## Co3RuAg6Cu6 in Pm
DFT (r2SCAN) results
remark: doubtful
V/N: 13.9 Å^3/atom

## In2PSb in P21/m, (010) surface, 11.0 Å film
DFT (r2SCAN) results
near-Fermi-level density of states (DOS, window half-width ≈ 0.2 eV): 0.379 states/eV per atom